1. In5Al2N2P5 (space group Imm2), neutral P vacancy (site 5 of 5), 28-atom cell, from the pure elements: PET-OMat-S (machine-learned potential) defect formation energy 1.6 eV
2. (010)-oriented Hf2NiGe2 surface (space group No. 12), film thickness 5.9 Å: SG4 WF 4.2 eV
3. Hf2ZrS3Se3 (space group No. 157), neutral V_Se defect, supercell of 27 atoms: rVV10 computed widest band gap in the vicinity of the Fermi level 0.963 eV, computed ε(lowest unoccupied) − ε(highest occupied) 0.000 eV
4. ScAl2Si2 (space group P-3m1), Mn substituting for Sc, 11.1% Mn: PBEsol+DMFT largest long-lived d-shell local moment in the paramagnetic state 3.627 μB, max. d-shell μ_inst 3.744 μB
5. KGeH3 (space group No. 31), neutral V_Ge defect, supercell of 40 atoms: HISS computed widest band gap in the vicinity of the Fermi level 3.442 eV, computed ε(lowest unoccupied) − ε(highest occupied) 3.442 eV
6. C14 Laves phase ScTc2 (space group No. 194), Mg_Sc defect, on 1 of 12 sublattice sites: DFT (r2SCAN) unit-cell parameter a 5.216 Å, c-axis length 8.528 Å, ⟨d⟩ from the doped site to its 16 NNs 3.090 Å, volumetric strain based on volume per atom -0.219 %
7. Zr3IrRhNiAl3 (space group P3), neutral Zr-on-Al antisite, 27-atom cell: DFT-PBEsol N(E) within ~0.4 eV of E_F 0.595 states/eV per atom
8. ilmenite NiTiO3 (space group R-3), Pt substituting for Ni, 1 in 8: DD-r²SCANH (remark: not the ground state; doubtful) computed widest band gap in the vicinity of the Fermi level 1.595 eV
9. SnSi4 (space group Imm2), In substituting for Sn, 1 in 10: DFT (r2SCAN) substitution energy E_sub 0.4 eV
10. Ru6Co8CuAg (space group No. 1): PET-OMat-S (machine-learned potential) Hill shear modulus 88.35 GPa, VRH Young's modulus 230.1 GPa, highest Gamma-point phonon wavenumber of the calculated cell 279.0 cm⁻¹, mixing enthalpy with respect to Cm Ru3Co4Ag and Cm Ru3Co4Cu 3.070 meV atom⁻¹, Hill-averaged Poisson ratio 0.302, isotropic aggregate V_P 5.497 km s⁻¹
11. (11-20)-oriented Sc2SiSe surface (space group No. 166), film thickness 7.6 Å: DFT (r2SCAN) surface energy per unit area 1.3 J m⁻²
12. Ni2Se3S (space group C2/m): HSE06+D3(BJ) (remark: doubtful: it includes the strain energy of another functional's geometry) ΔE_f -0.4 eV/atom
13. Mg2Sc2Pt3 (space group No. 166), neutral Sc_Pt defect (14-fold site), supercell of 49 atoms: DFT (r2SCAN) N(E) within ~0.4 eV of E_F 0.484 states/eV per atom
14. (100)-oriented Sc2Te3 surface (space group No. 70), film thickness 6.1 Å: hybrid DFT (HSE06) computed lowest direct bandgap 1.003 eV
15. (010)-oriented Sn3GeSi2 surface (space group No. 8), 8.5-Å-thick slab passivated with hydrogen: DFT (LDA) electron affinity (EA) 3.5 eV
16. Ti5Te (space group Cmmm), neutral Ti vacancy (site 2 of 3), 36-atom cell: DFT-PBEsol N(E) within ~0.4 eV of E_F 1.331 states/eV per atom